First-principles data

Calculations on vacancy-assisted Cr migration in intermetallic RhAl (Pm3̄m) (Rh-site substitutional–vacancy pair, vacancy also on the Rh site) with r2SCAN meta-GGA (remark: not checked against measurements; an upper bound; activation energies built on it missed their lab check) yield a migration barrier (in all three dimensions) of 3.67 eV and a top of the highest hop in which the guest moves (above the lowest guest-vacancy pair) of 3.04 eV.

With r2SCAN meta-GGA, we obtain for Sn diffusing interstitially in niobium nitride NbN (P6̄m2) (remark: not checked against measurements) a migration barrier (within the (001) plane) of 3.27 eV, a upper bound on the migration barrier (in all three dimensions) of 3.50 eV, a solution energy at the highest saddle (against bulk Sn) of 17.30 eV, an energy of the true interstitial above the lowest form, where it takes a host atom's site of 0.55 eV and a migration barrier as a true interstitial, never resting on a host atom's site of 3.01 eV.

With PBEsol on r2SCAN geometries, we obtain for vacancy-assisted Cu migration in intermetallic NbAl₃ (I4/mmm) (Al-site substitutional–vacancy pair, vacancy also on the Al site) (remark: not checked against measurements; activation energies built on it missed their lab check) a migration barrier (within the (001) plane) of 1.51 eV, a upper bound on the migration barrier (in all three dimensions) of 1.51 eV and a top of the highest hop in which the guest moves (above the lowest guest-vacancy pair) of 1.51 eV.

Calculations on diffusion of the pair of substitutional W and a vacancy on Al sites along the Σ5 (210)[001] symmetric tilt grain boundary in L12 Al3Sc with DFT (PBEsol) (remark: not checked against measurements) yield a migration barrier (along [001]) of 1.41 eV, a migration barrier (along [1-20]) of 1.96 eV, a migration barrier in the easiest direction minus the bulk's of -0.82 eV and a migration barrier in the easiest direction minus the bulk's, plus the segregation energy of -2.14 eV.

With optB86b-vdW on r2SCAN geometries, we obtain for Cd migration by the interstitial mechanism in Ta5N6 (P63/mcm) (remark: not checked against measurements; may be a little too low, as the path may rely on the cell's periodic images) a migration barrier (within the (001) plane) of 4.40 eV, a upper bound on the migration barrier (in all three dimensions) of 8.52 eV and a solution energy at the highest saddle (against bulk Cd) of 8.68 eV.

Calculations on vacancy-assisted Mn migration in tungsten carbide W₂C (P3̄1m) (W-site substitutional–vacancy pair, vacancy also on the W site) with r2SCAN meta-GGA (remark: not checked against measurements; a lower path may be missing; activation energies built on it missed their lab check) yield a migration barrier (along [001]) of 2.74 eV, a upper bound on the migration barrier (in all three dimensions) of 2.94 eV and a top of the highest hop in which the guest moves (above the lowest guest-vacancy pair) of 1.39 eV.

Calculations on vacancy-assisted Ir migration in rhodium silicide RhSi (Pnma) (Ir on an Si site next to an Si vacancy, the lowest-energy complex having Ir shifted to Rh's site, axis order b < a < c) with r2SCAN meta-GGA (remark: not checked against measurements; activation energies built on it missed their lab check) yield a migration barrier (along [010]) of 0.91 eV, a upper bound on the migration barrier (in all three dimensions) of 1.73 eV and a top of the highest hop in which the guest moves (above the lowest guest-vacancy pair) of 0.91 eV.

Calculations on diffusion of the pair of substitutional Ge and a vacancy on Al sites along the Σ3 (112)[11̄0] symmetric tilt grain boundary in CsCl-type IrAl with r2SCAN meta-GGA (remark: not checked against measurements) yield a migration barrier (along [1-10]) of 2.49 eV, a migration barrier (along [11-1]) of 3.08 eV, a migration barrier in the easiest direction minus the bulk's of -0.13 eV and a migration barrier in the easiest direction minus the bulk's, plus the segregation energy of -0.45 eV.

Calculations on vacancy-assisted Al migration in vanadium nitride VN (P6̄m2) (initial configuration Al on N site plus V(N), ground-state pair has Al shifted to the V site) with optB86b-vdW on r2SCAN geometries (remark: not checked against measurements; a structure wasn't relaxed in its final electronic state; an upper bound; activation energies built on it missed their lab check) yield a migration barrier (within the (001) plane) of 2.92 eV, a upper bound on the migration barrier (in all three dimensions) of 3.14 eV and a top of the highest hop in which the guest moves (above the lowest guest-vacancy pair) of 1.90 eV.

Calculations on diffusion of the Zr_Ta-v_Ta complex in WC-type TaN (path: the lowest for long-range travel) with RPBE (remark: not checked against measurements) yield a migration barrier of 3.84 eV.

Calculations on vacancy-assisted Fe migration in niobium nitride Nb₄N₃ (I4/mmm) (Nb-site substitutional–vacancy pair, vacancy also on the Nb site) with RPBE on r2SCAN geometries (remark: not checked against measurements; activation energies built on it missed their lab check) yield a migration barrier (within the (001) plane) of 3.07 eV, a upper bound on the migration barrier (in all three dimensions) of 3.10 eV and a top of the highest hop in which the guest moves (above the lowest guest-vacancy pair) of 1.08 eV.

With RPBE, we obtain for diffusion of the pair of substitutional Cu and a vacancy on Ru sites in bulk CsCl-type RuAl (remark: not checked against measurements) a migration barrier of 2.11 eV.

Calculations on Pt migration by the vacancy mechanism in TiTaN2 (I41/amd) (an ordered alloy, on N's site, paired with a vacancy of N) with optB86b-vdW on r2SCAN geometries (remark: not checked against measurements; activation energies built on it missed their lab check) yield a migration barrier (along [010]) of 2.88 eV, a upper bound on the migration barrier (in all three dimensions) of 2.95 eV and a top of the highest hop in which the guest moves (above the lowest guest-vacancy pair) of 2.04 eV.

With PBEsol on r2SCAN geometries, we obtain for Ge migration by the interstitial mechanism in Ti2AlC (P63/mmc) (remark: not checked against measurements) a migration barrier (within the (001) plane) of 0.12 eV, a upper bound on the migration barrier (in all three dimensions) of 7.44 eV and a solution energy at the highest saddle (against bulk Ge) of 0.26 eV.

With RPBE on r2SCAN geometries, we obtain for Cu migration by the vacancy mechanism in Ni2Al3 (P-3m1) (on Al's site, paired with a vacancy of Al) (remark: not checked against measurements; activation energies built on it missed their lab check) a migration barrier (within the (001) plane) of 1.02 eV, a upper bound on the migration barrier (in all three dimensions) of 1.22 eV and a top of the highest hop in which the guest moves (above the lowest guest-vacancy pair) of 1.02 eV.

Calculations on Sn migration by the vacancy mechanism in NiSi2 (Fm-3m) (on Si's site, paired with a vacancy of Si) with PBEsol on r2SCAN geometries (remark: not checked against measurements; an upper bound; activation energies built on it missed their lab check) yield a migration barrier (in all three dimensions) of 1.35 eV and a top of the highest hop in which the guest moves (above the lowest guest-vacancy pair) of 0.67 eV.